First-principles data

| Compound | Space group | Method | Remark | E − E(I4mm ordering) [meV/atom] |
|---|---|---|---|---|
| Hf2Zr2Pt3Au | P1, triclinic | HSE03 | doubtful: it includes the strain energy of another functional's geometry | -15.34 |